Computed values

rev-vdW-DF2 gives the transition state for diffusion of H into the ferromagnetic Ni(100) surface (1.8 H atoms/nm², between its most stable site up to 2.15 Å deep and that 2.15 to 4.3 Å deep) a ν_⊥(H) (lower of two modes perpendicular to the path, fixed host) of 1526 1/cm and a vibrational wavenumber of H in the frozen host (upper of two modes normal to the path) of 1655 1/cm. rev-vdW-DF2 predicts that an ordered monolayer of the alcohol C4H10O (R-OH → RO* + ½ H2, R = butyl) on pristine Al(111) (molecules packed at 3.63 per nm², 1 to a cell) (remark: this kind of calculation missed its lab check; such changes were mostly too negative; a thicker slab binds a little more weakly) has a ΔWF upon coating of -1.42 eV. r2SCAN-D4/SMD//B3LYP-D4 predicts that the aqueous cleavage of the Si-O bond of Si-OH at a bridgehead of the cage Si(OSiH2O)3SiH (a cluster model of SiO2) by acid hydrolysis with H3O⁺ (3 extra explicit H2O, [etchant] = 1 M, associative pathway) (remark: this method missed its lab check; in ωB97M-V/SMD it lies below a neighboring minimum, so is no barrier from that side; probably too high, as the hydronium must stay beside the bond) has a relative Gibbs energy of TS1 (Si-O bond forming and H transfer, 25 °C, separated reactants taken as zero) of 74.0 kJ mol⁻¹ and a ΔG‡ of the second TS (Si–O scission with H transfer, 25 °C) measured from the separated reactants of 75.7 kJ mol⁻¹. LDA on r2SCAN+rVV10 geometries gives a Pbcn ZrO2 (100) slab in vacuum (6 cation layers) (indexing cell 5.0 Å × 5.6 Å × 5.2 Å, O-to-NH substitution density of 1 per 29 Å² per side) (remark: not checked against measurements; the Pbcn crystal isn't quite a minimum; it may have no barrier to the lower form; only metastable) a surface energy per unit area (mean of both faces, relative to the crystal and free NH3 and H2O at 0 K) of 2.6 J/m^2 and a formation energy relative to bulk monoclinic P21/c and gas-phase NH3 and H2O at 0 K of 983.0 meV per cation. r2SCAN+rVV10 predicts that a short-circuited TiN(111)/ZrO2(001)/TiN(111) capacitor with a polar Pca2_1 film and Ti-terminated electrodes (8 cation planes thick, rock-salt TiN strained to fit the film, abrupt single-domain model, polarization counted from cubic fluorite, with 1/2 O removed and 1/2 N added for each outermost cation at its top interface, polarized toward the top interface) (remark: not checked against measurements; a band edge is near the Fermi level in r2SCAN+rVV10, so carriers may spill into the film) has an out-of-plane polarization P_z of the film's central structure, evaluated at zero field with cubic fluorite as the reference of 45.2 μC/cm² and an electric displacement field at the center of the film of 43.4 μC/cm². rev-vdW-DF2 predicts that the reaction Hf(CH2)(CH3)Cp2* → Hf(CH3)Cp2* + CH2* on Si-terminated HfSi(210) (axes b < c < a) (remark: this method missed its lab check) has an E_TS − E_IS, with the adsorbed reactant as initial state of 0.93 eV. ωB97M-V/C-PCM//B3LYP-D4 gives the aqueous oxidation of the Si-P bond of SiH2(OH)-PH2 (a cluster model of phosphorus-doped silicon) by ClO⁻ (3 further explicit waters, etchant at 1 mol/L, an alternative to the lowest path found, one-step oxidation) (remark: this method missed its lab check; only the oxidant's O transfer was searched, and its Cl transfer may be much faster) a Δ‡G at 25 °C (greatest increase from the reactants or any preceding local minimum) of 55.3 kJ mol⁻¹. r2SCAN+rVV10//rev-vdW-DF2 predicts that SiF4 adsorbed on the Si-terminated Mo5Si3(110) surface (remark: the same calculation in rev-vdW-DF2 missed its lab check on binding energies) has a harmonic Gibbs free energy of adsorption at 10 Pa and 200 °C of 0.80 eV, a harmonic Gibbs free energy of adsorption at 10 Pa and 300 °C of 1.00 eV and a harmonic Gibbs free energy of adsorption at 10 Pa and 400 °C of 1.21 eV.